First-principles data

compound; case; functional; remark; result
gaseous ZrI4; 10 Pa in 100 Pa of N2; ωB97M-V//PBE0-D3(BJ); not checked against measurements; "log10 of the equilibrium fraction of formula units that are monomers (100 °C) 0.0; log10 of the equilibrium fraction of formula units that are monomers (200 °C) 0.0; log10 of the equilibrium fraction of formula units that are monomers (300 °C) 0.0; log10 of the equilibrium fraction of formula units that are monomers (400 °C) 0.0"
EtOH adsorbed on TiN(111), with a full layer of O in the places of the next N; coverage 1.08 × 10¹⁴ cm⁻², molecular state; vdW-DF2; "the slab relaxes otherwise than in r2SCAN+rVV10; an idealized termination"; shortest bond from adsorbate O to surface Ti 2.11 Å